Calculated properties

With r²SCAN, we obtain for cubic Hf2Ir (No. 227) a net magnetization of 0.00 μB per atom.